Computed values

Task: estimate the r2SCAN meta-GGA result for LaPd2SiP (I4mm).
Answer: DOS at EF 0.38 per eV per atom

Task: estimate the r2SCAN meta-GGA result for tetragonal InZr2Mg (I4/mmm).
Answer: DOS at EF 0.72 per eV per atom

Q: What does r2SCAN meta-GGA give for hexagonal Al3MgLa2 (P63/mmc)?
A: The DOS at EF is 0.47 per eV per atom.

Q: What does r2SCAN meta-GGA give for monoclinic Ga3Zn2Ca2 (C2/m)?
A: The DOS at EF is 0.41 per eV per atom.